## orthorhombic Zr2TaNi4Si4 (Imm2, orthorhombic)
GGA-PBEsol results
mean atomic volume: 13.6 Å³ per atom